Computed values

DFT-r2SCAN gives the (100) facet of tetragonal FeGe$_3$La in I4mm, tetragonal (FeGe3La-terminated, with FeGe3La beneath) a moment within spheres of topmost atoms (Fe) of 2.69 μB.

r2SCAN+U predicts that the (11$\bar{1}$) facet of monoclinic MnO$_5$Se$_2$ in C2/c, monoclinic (O-terminated, with Se beneath) has a moment within spheres of topmost atoms (Mn) of 4.16 μB.

DFT-r2SCAN gives the (101) facet of tetragonal RhSb$_2$Ti$_5$ in I4/mcm, tetragonal (Ti-terminated, with Sb beneath) a moment within spheres of topmost atoms (Ti) of 0.48 μB.

DFT-r2SCAN gives the (101) facet of monoclinic Cl$_2$Cu$_2$O$_6$Se$_2$Sr in P2$_1$, monoclinic (Cl-terminated, with CuCl, SeO and SrO beneath) a moment within spheres of topmost atoms (Cu) of 0.61 μB.

DFT-r2SCAN predicts that the (110) facet of gamma′-Fe$_4$N in Pm$\bar{3}$m, cubic (terminated by a half layer of Fe, with Fe$_2$N beneath) has a moment within spheres of topmost atoms (Fe) of 2.76 μB.

r2SCAN+rVV10 gives the (010) facet of orthorhombic Ba$_2$InSe$_5$Yb in Cmc2$_1$, orthorhombic (Se-terminated, with InSe beneath) a moment within spheres of topmost atoms (Yb) of 0.65 μB.

DFT-r2SCAN gives the (010) facet of orthorhombic B$_4$Cr$_2$MnMo$_3$ in Amm2, orthorhombic (terminated by a half layer of Cr, with Mo beneath) a moment within spheres of topmost atoms (Cr) of 3.01 μB and a moment within spheres of topmost atoms (Mn) of 2.60 μB.

DFT-r2SCAN predicts that the (10$\bar{1}$1) facet of NiAs-type SeTi (terminated by a half layer of Ti, with Se beneath) has a moment within spheres of topmost atoms (Ti) of 0.81 μB.

r2SCAN+U+rVV10 gives the (10$\bar{1}$) facet of triclinic Cl$_7$Mo$_2$N in P$\bar{1}$, triclinic (terminated by a half layer of N, with 2 Cl, 2 Cl, MoCl$_2$, Mo, 2 Cl, Mo, MoCl$_2$, 2 Cl, 2 Cl, 2 N, 2 Cl, 2 Cl, MoCl$_2$ and Mo beneath) a moment within spheres of topmost atoms (N) of 0.00 μB and a moment within spheres of topmost atoms (Mo) of 1.30 μB.

DFT-r2SCAN gives the (010) facet of monoclinic O$_{19}$Os$_4$Sr$_7$ in C2/m, monoclinic (terminated by a half layer of O, with Sr$_7$Os$_4$O$_7$, 12 O and Sr$_7$Os$_4$O$_7$ beneath) a moment within spheres of topmost atoms (Os) of 0.50 μB.

DFT-r2SCAN predicts that the (10$\bar{2}$) facet of stoiberite (Cu$_5$O$_{10}$V$_2$) (Cu-terminated, with O beneath) has a moment within spheres of topmost atoms (Cu) of 0.57 μB.

r2SCAN+U gives the (311) surface of spinel CdFe2O4 in Fd-3m (ending in half a plane of Fe over 2 O) a moment within spheres of topmost atoms (Fe) of 3.52 μB.